Computed values

According to r²SCAN with HSE06 band edges, an interstitial Pd atom (Pd_i) in CaF2 (calcium fluoride) [Fm-3m] (remark: a lower state may be missing; less sure for a partly filled d or f shell; an unsure finite-size correction; the carriers may be the host's own; a charge may not be stable; the host's gap may be too narrow) has a (2+/3+) charge transition level above the VBM of 1.07 eV and a (2+/3+) charge transition level below the CBM of 8.37 eV.

At the r²SCAN+rVV10+SOC level, an adatom of Ni on free-standing monolayer 1T-SnS2 (remark: at one charge the adatom has sunk in, nearly as a split interstitial; such values missed their lab check) shows a (1+/2+) charge transition level above the VBM of -0.48 eV, a (1+/2+) charge transition level below the CBM of 2.44 eV and a (+2/+1) charge transition level relative to the vacuum level of -7.59 eV.

According to DD-r²SCAN, Nb at the Si position (NbSi) in 4H-silicon carbide [P63mc] (in its lowest form at each charge) (remark: not checked against measurements) has an acceptor ionization energy (1−/0) of 2.94 eV, a pressure coefficient of the energy separation from the VBM up to the (0/-1) level of 9 meV/GPa and a shift per unit pressure of the (0/-1) trap depth measured from the conduction band edge, EC − ET of -6 meV/GPa.

At the DD-r²SCAN level, Nb at the Ga position (NbGa) in GaP (gallium(III) phosphide) (net spin 1 μB at charge +1 and 2 μB at charge 0) shows a (0/1+) charge transition level above the VBM of 0.50 eV and a donor ionization energy (0/1+) of 1.85 eV.

According to r²SCAN+rVV10+SOC, Re_In in free-standing monolayer InSe (remark: such values missed their lab check) has an acceptor ionization energy (1−/0) of 2.05 eV, a (1−/0) charge transition level below the CBM of 0.00 eV and a (0/-1) charge transition level relative to the vacuum level of -4.19 eV.

According to r²SCAN+rVV10 with HSE06 band edges, As on Se's site in rhombohedral Bi2Se3 [R-3m] (on the 6c site with 3 Bi neighbours at a mean 2.85 Å) (remark: spin-orbit coupling matters here, and is left out; a charge may not be stable; an unsure finite-size correction; this method missed its lab check) has a (1−/5+) charge transition level above the VBM of 0.12 eV and a (1−/5+) charge transition level below the CBM of 0.68 eV.

According to r²SCAN, vanadium at the B position in c-boron nitride (net spin 2 μB at charge 0 and 3 μB at charge -1) (remark: this method missed its lab check) has an acceptor ionization energy (1−/0) of 4.89 eV and a (1−/0) charge transition level below the CBM of 0.11 eV.

At the DD-r²SCAN level, Tc at the In position (TcIn) in bixbyite indium(III) oxide (on the In site with 6 O neighbours at a mean 2.19 Å, net spin 1 μB at charge +3 and 2 μB at charge +2) shows a (2+/3+) charge transition level above the VBM of 1.05 eV and a (2+/3+) charge transition level below the CBM of 2.47 eV.

At the HSE06 level, Li on Al's site next to Si on Al's site in wurtzite AlN [P63mc] (in its lowest form at each charge) (remark: not checked against measurements) shows an acceptor ionization energy (1−/0) of 1.35 eV, a pressure coefficient of the energy separation from the VBM up to the (0/-1) level of -1 meV/GPa and a shift per unit pressure of the (0/-1) trap depth measured from the conduction band edge, EC − ET of 44 meV/GPa.

At the r²SCAN with HSE06 band edges level, I at the As position (IAs) in Ga7AlAs8 [F-43m] (an ordered alloy, on the 16e site with 1 Al + 3 Ga neighbours at a mean 2.45 Å) (remark: spin-orbit coupling matters here, and is left out) shows a (0/2+) charge transition level above the VBM of 1.33 eV and a (0/2+) charge transition level below the CBM of 0.15 eV.

According to HSE06, the vacancy-Sn pair (VSi–SnSi) in quartz (silicon dioxide) [P3221] (net spin 0 μB at charge 0 and 1 μB at charge -1) (remark: the same atoms are lower as another defect) has an acceptor ionization energy (1−/0) of 3.11 eV and a (1−/0) charge transition level below the CBM of 4.71 eV.

According to r²SCAN, an extra Ge atom in amorphous SiOₓ with x = 1.5 (mean over cells' lowest sites) (remark: not checked against measurements; the glass is a bond-switching model; charge or spin leaves the guest in some cells; inside a band) has a (1+/2+) charge transition level above the VBM of -0.42 eV.

At the r²SCAN level, the vacancy-N pair (VGa–NO) in monoclinic gallium(III) oxide (on the Ga site with 4 O neighbours at a mean 1.84 Å and the O site with 3 Ga neighbours at a mean 1.87 Å, net spin 1 μB at charge +1 and 2 μB at charge 0, in a metastable form at charge +1) (remark: it has rearranged away from the named sites; the same atoms are lower as another defect; one charge is never the lowest (negative U); this method missed its lab check) shows a (0/1+) charge transition level above the VBM of 1.71 eV and a donor ionization energy (0/1+) of 1.31 eV.

At the dielectric-dependent range-separated hybrid r²SCAN level, Cd substituting for W in free-standing monolayer 2H-WS2 (remark: such values missed their lab check) shows a (2−/1−) charge transition level above the VBM of 2.73 eV, a (2−/1−) charge transition level below the CBM of 0.20 eV and a (-1/-2) charge transition level relative to the vacuum level of -3.71 eV.

According to r²SCAN+rVV10 with HSE06 band edges + a hydrogenic model with r²SCAN's band mass, an interstitial K atom (K_i) in In3AlAs4 [P-43m] (an ordered alloy) (remark: a lower state may be missing; spin-orbit coupling matters here, and is left out) has a (0/1+) charge transition level above the VBM of 1.03 eV and a donor ionization energy (0/1+) of 0.00 eV.

According to DD-RSH-CAM, Ru at the Zn position (RuZn) in zinc-blende ZnS (remark: less sure for a partly filled d or f shell) has a (1+/2+) charge transition level above the VBM of 0.75 eV, a (1+/2+) charge transition level below the CBM of 3.34 eV, a (0/1+) charge transition level above the VBM of 1.33 eV, a donor ionization energy (0/1+) of 2.77 eV, an acceptor ionization energy (1−/0) of 2.73 eV and a (1−/0) charge transition level below the CBM of 1.37 eV.

At the r²SCAN with HSE06 band edges level, Re on Zr's site in HfZrO4 [P21] (an ordered alloy) (remark: spin-orbit coupling matters here, and is left out; less sure for a partly filled d or f shell; the host's gap may be too narrow) shows an acceptor ionization energy (1−/0) of 4.22 eV and a (1−/0) charge transition level below the CBM of 1.48 eV.

According to G₀W₀@r²SCAN + r²SCAN+rVV10 relaxation energies, Bi on Se's site in monoclinic As2Se3 [P21/c] (on the 4e site with 2 As neighbours at a mean 2.45 Å) (remark: spin-orbit coupling matters here, and is left out; a charge may not be stable; not converged with the cell's size; not checked against measurements) has a (2+/3+) charge transition level above the VBM of 0.04 eV and a (1+/2+) charge transition level above the VBM of -0.01 eV.

At the r²SCAN level, the vacancy-C pair (VO–CAl) in alpha-aluminum oxide [R-3c] (net spin 0 μB at charge +3 and 1 μB at charge +2, in a metastable form at charge +3) (remark: one charge is never the lowest (negative U); this method missed its lab check) shows a (2+/3+) charge transition level above the VBM of 2.35 eV and a (2+/3+) charge transition level below the CBM of 4.80 eV.

According to HSE06, interstitial Ta in HfSiO4 [I41/amd] (remark: a lower state may be missing; spin-orbit coupling matters here, and is left out; less sure for a partly filled d or f shell; an unsure finite-size correction; the host's gap may be too narrow; this method missed its lab check) has a (4+/5+) charge transition level above the VBM of 2.30 eV and a (4+/5+) charge transition level below the CBM of 4.94 eV.

At the r²SCAN level, As at the Zr position (AsZr) in m-zirconium dioxide (net spin 1 μB at charge 0 and 0 μB at charge -1) (remark: one charge is never the lowest (negative U); this method missed its lab check) shows an acceptor ionization energy (1−/0) of 1.21 eV and a (1−/0) charge transition level below the CBM of 2.95 eV.

At the DD-r²SCAN level, Sn at the La position (SnLa) in hexagonal lanthana [P-3m1] (net spin 1 μB at charge -2 and 0 μB at charge -3) (remark: one charge is never the lowest (negative U); the same atoms are lower as another defect) shows a (3−/2−) charge transition level above the VBM of 4.76 eV and a (3−/2−) charge transition level below the CBM of 1.27 eV.

According to DD-r²SCAN, the vacancy-Ag pair (VO–AgZn) in ZnO (zinc(II) oxide) (in its lowest form at each charge) (remark: not checked against measurements) has a (1+/2+) charge transition level above the VBM of 0.58 eV, a pressure coefficient of the energy separation from the VBM up to the (+2/+1) level of -32 meV/GPa and a shift per unit pressure of the (+2/+1) trap depth measured from the conduction band edge, EC − ET of 48 meV/GPa.

According to r²SCAN, Ag at the Mg position (AgMg) in MgO (magnesia) (net spin 1 μB at charge +2 and 2 μB at charge +1) (remark: one charge would lose its carrier to a band; this method missed its lab check) has a (1+/2+) charge transition level above the VBM of -0.15 eV and a (1+/2+) charge transition level below the CBM of 5.85 eV.